Simulation summary

At the r2SCAN meta-GGA level, Al substituting for Ru at the asymmetric 35.4° grain boundary (1 -4 1)/(-11 -4 5) (Σ27) in CsCl-type RuAl (lowest arrangement found, 1.77 antisite atoms per nm²) (remark: not checked against measurements) shows a mean energy of segregation per antisite defect from a substitutional lattice site in bulk RuAl (negative if exothermic) of -1.11 eV.